r2SCAN on r2SCAN+rVV10 geometries predicts that the adsorbed product of the step N-H* + N-AlEt2* → (N)2AlEt* + C2H6 (earlier: AlEt3 monomer binds at N-H and loses Et as C2H6) on NH2/H-terminated AlN(10-10) (one NH2 on each top-layer Al, one H on each top-layer N) (surface coverage 1.08 nm⁻²) (remark: the product may have lower forms) has an E_vac(with adsorbate) − E_vac(without adsorbate) of 0.09 eV.
r2SCAN predicts that an O atom (bonded to 3 In and 1 Zn; 2.88 Å from the defect) at interstitial H (charge -1; as H on metal; nearest metals In at 1.7 Å, In at 3.1 Å, In at 3.3 Å, Ga at 3.6 Å and Zn at 3.7 Å) in amorphous multicomponent oxide with In, Ga and Zn cations in a mole ratio of 3:1:2 (remark: not checked against measurements; a learned potential made the glass; usually not the lowest form at this charge; without the cell's charged background, about 0.2 eV higher per unit of positive charge; with the core hole its sign may differ) has a ΔE_B(O 1s, initial state) with respect to the pristine-film O average of 0.08 eV and an initial-state O 1s core-level binding energy shift relative to the same atom in the defect-free structure of -0.30 eV.
transition-state theory on r2SCAN+rVV10 gives 1-hexyne adsorbed on clean (110) facet of W (1.13 nm² supercell) an Arrhenius activation energy of molecular desorption at 250 °C of 5.14 eV, a lg(A/s⁻¹) for desorption of the undissociated molecule, T = 250 °C of 19.3, a decadic logarithm of the molecular desorption rate constant in s⁻¹ at 150 °C of -41.9, a decadic logarithm of the molecular desorption rate constant in s⁻¹ at 250 °C of -30.1, a decadic logarithm of the molecular desorption rate constant in s⁻¹ at 350 °C of -22.2 and a decadic logarithm of the molecular desorption rate constant in s⁻¹ at 450 °C of -16.5.
rev-vdW-DF2//r2SCAN+rVV10 gives TiCl4 adsorbed on amorphous HfO2 with 6.7 OH per nm² (coverage 0.84 per nm², intact) (remark: not checked against measurements; one small patch, and a learned potential made the glass; a bond of the surface opens) an adsorption energy, defined as E(adsorbate/surface) − E(surface) − E(free adsorbate) of -1.87 eV.
rev-vdW-DF2 gives CCHCHO* → CCHCO* + H* on Ru(0001) a d_TS(C-H), breaking bond of 1.53 Å, a modulus of the imaginary harmonic frequency of the transition structure on a rigid slab of 711 cm-1, a Bader charge on the adsorbate in the transition state (net) of -1.04 e and a ZPVE correction to the forward barrier height of -0.17 eV.
transition-state theory on CCSD(T)//PBE0-D3(BJ) predicts that the gas-phase reaction SiH2Me2 + HF → SiH2MeF + CH4 (remark: not checked against measurements; the barrier from the reactants' complex may be much higher) has a log10 of the pseudo-first-order rate coefficient (s⁻¹) at 200 °C under 100 Pa of the co-reactant of -14.1, a log10 of the pseudo-first-order rate coefficient (s⁻¹) at 300 °C under 100 Pa of the co-reactant of -11.1 and a log10 of the pseudo-first-order rate coefficient (s⁻¹) at 400 °C under 100 Pa of the co-reactant of -9.0.
detailed balance with unit sticking on RPBE//rev-vdW-DF2 gives HCN adsorbed on Al-terminated Al3Ta(110) (remark: the same calculation in rev-vdW-DF2 missed its lab check on binding energies) a base-10 logarithm of the desorption rate constant in s⁻¹ at 200 °C of 11.3, a base-10 logarithm of the desorption rate constant in s⁻¹ at 300 °C of 12.3 and a base-10 logarithm of the desorption rate constant in s⁻¹ at 400 °C of 13.0.
r2SCAN with semicore states gives an O atom (bonded to 1 In and 2 Ga at 1.86 to 2.14 Å) in amorphous InGaZnO4 of low density (4.75 g/cm³) (defect-free, quenched sample 4) (remark: such values missed their lab check; a learned potential made the glass) a C_Q (e²qQ/h) of ¹⁷O of 5.79 MHz.
PBE0-D3(BJ)//ωB97X-D3(BJ) gives the gas-phase dissociation InHFCl → InHF + Cl (remark: not checked against measurements) a bond dissociation energy (BDE) at 0 K of 3.84 eV.
ωB97X-D3(BJ) predicts that the transition state of the gas-phase protolysis Ru(C2H5)Cp(CO)2 + N2H4 → Ru(NH2NH)(C2H5)(CO)2 + CpH (singlet-state reaction) has a Ru-C distance (breaking bond) of 2.58 Å, a Mayer bond order of the scissile ruthenium–carbon bond of 0.54, a H-N distance (breaking bond) of 1.36 Å, a Mayer bond order of the scissile hydrogen–nitrogen bond of 0.32, a d(Ru–N) of the forming bond of 2.06 Å and a Ru–N Mayer bond order (forming bond) of 0.92.
r2SCAN gives a complex of a substitutional germanium dopant and nitrogen at an interstitial site in Si (charge +1, Cs symmetry, local vibrational mode: the 2nd highest of 2) a ν_harm(¹⁵N) − ν_harm(¹⁴N) for isotopic substitution of the defect N of -21.6 cm-1.
scalar-relativistic MP2 gives the krypton–platinum neutral-atom pair in isolation (collision treated classically, repulsive wall only, lowest state found, as a function of relative translational energy) (remark: not checked against measurements) a MTCS at 100 eV of 4.95 Å², a MTCS at 300 eV of 3.26 Å², a MTCS at 1000 eV of 1.88 Å² and a MTCS at 3000 eV of 1.03 Å².
HSE06 on r2SCAN+rVV10 geometries gives wurtzite Al0.67Sc0.33N with La on 16.7% of the cation sites ((0001) film at -1% biaxial strain, one quasi-random Al24Sc16La8N48 cell) (remark: this method missed its lab check) a calculated electronic band gap (counting any defect levels) of 3.28 eV.
PBEsol predicts that zinc substituting for molybdenum in tetragonal MoSi2 (remark: not checked against measurements) has a defect relaxation volume of 3.3 Å³, a dE_f/dε for biaxial strain in the (001) plane, tension positive of -134 meV/% and a strain derivative of the defect formation energy under uniaxial tension along [100] of -50 meV/%.
PW6B95-D3(BJ)//ωB97X-D3(BJ) gives the gas-phase reaction Mo(MeCp)(CO)2(NO) + Si(NH2)4 → Mo(NH2)(CO)2(NO) + Si(NH2)3(cyclo[C(CH3)CHCHCHCH]) (second reactant: a molecular model of an amino group; surface modeled: silicon nitride) (remark: not checked against measurements; another of the model's groups binds in the highest saddle, which may lie too low) a relative enthalpy ΔH of the singlet TS in step 1 of 2 at 298 K (separated reactants as zero) of 151.1 kJ/mol.
ωB97M-V//ωB97X-D3(BJ) predicts that gaseous InCl2(NEt2) (name: dichloro(diethylamido)indium) has an In 5s contribution to the orbital occupied by the extra electron at the optimized anion geometry of 33 %, an In 5p contribution to the orbital occupied by the extra electron at the optimized anion geometry of 24 %, a Cl 3p contribution to the orbital occupied by the extra electron at the optimized anion geometry of 16 %, a N 2p contribution to the orbital occupied by the extra electron at the optimized anion geometry of 15 %, a contribution from outside the free atoms' occupied shells to the extra electron's orbital in the optimised anion of 7 % and an rms radius of the anion orbital holding the extra electron after geometry relaxation of 2.2 Å.